Crystal & Space group & Case & Functional & Remark & Result & experimental value \\
\hline
VCaO3 & #14 & - & r²SCAN+U & - & E_form -2.9 eV atom⁻¹ & - \\
Zn3Rh4Ge & #229 & - & r²SCAN & - & E_form -0.5 eV atom⁻¹ & - \\
Sc2Se3 & #167 & - & HSE06 & - & theoretical smallest direct gap 2.14 eV & Sc2Se3 (Fddd): band gap = 2.13 eV \\
SnAu2O4 & #38 & - & r²SCAN+rVV10 & - & net magnetization 0.0 μ_B/atom & - \\
Mn20Li7O40 & #8 & - & r²SCAN+U & - & volume expansion on Li insertion, relative to the empty host 6.7 %; average voltage for full Li extraction 3.86 V; mean Li–host binding energy 3.86 eV; energy above competing phases after complete Li removal 67 meV atom⁻¹ & - \\
BaCu2S2 & I4/mmm & - & r²SCAN+rVV10 & - & shear modulus μ 35 GPa; Young's modulus 91 GPa & - \\
Cu4MgO3 & Pmm2 & - & r²SCAN & the magnetic order is undecided & net magnetization 0.0 μ_B/atom & - \\
Rh5Co3 & #194 & - & r²SCAN & - & theoretical bandgap energy 0.0 eV & - \\
Ni3Sr4C5 & #12 & spin polarisation off & r²SCAN & - & D_calc 4.31 g/cm3; cohesive energy 5.09 eV atom⁻¹ & - \\
SbB2CO6 & #2 & - & r²SCAN+rVV10 & - & D_calc 3.17 g/cm3; ΔE vs. competing phases 94 meV atom⁻¹; cohesive energy 5.91 eV atom⁻¹ & - \\
RuSr2O5 & #19 & - & r²SCAN & - & E_form -2.2 eV atom⁻¹ & - \\
Ga6Zn2Rh7Co4Ge & #123 & - & r²SCAN & - & compression modulus 192 GPa & - \\